formula, symmetry, functional, B0 [GPa]
CuBaAs, P-6m2, DFT-LDA, 65
Al3NP2, P6_3mc, DFT (PBEsol), 103
TaMg2N3, Cmc2_1, DFT (PBEsol), 123
Al5As4Sb, I-4m2, PET-OMAD-S (machine-learned potential), 62